Computed values

a-InGaZnO (In:Ga:Zn = 3:1:1), O atom (bonded to 2 In and 1 Ga; 3.98 Å from the defect) at interstitial H (charge -1; as a hydroxyl; nearest metals Ga at 2.6 Å, Ga at 2.7 Å, In at 2.7 Å, In at 2.8 Å and In at 3.2 Å) | DFT-r2SCAN (remark: such values missed their lab check; a learned potential made the glass; metals trap two of the electrons, and in HSE06 such forms are almost never as stable as charge +1) | ¹⁷O quadrupole coupling constant (C_Q) 5.88 MHz | quadrupole asymmetry parameter η 0.47
amorphous In-Zn oxide (In:Zn = 2:1), O atom (bonded to 3 In and 1 Zn; 3.10 Å from the defect) at interstitial H (charge -1; as H on metal; nearest metals Zn at 2.0 Å, In at 2.0 Å, Zn at 2.0 Å, Zn at 2.3 Å and Zn at 3.1 Å) | HSE06 on r2SCAN geometries (remark: such values missed their lab check; a learned potential made the glass; it may ionize in a larger cell; usually not the lowest form at this charge) | ¹⁷O quadrupole coupling constant (C_Q) 1.66 MHz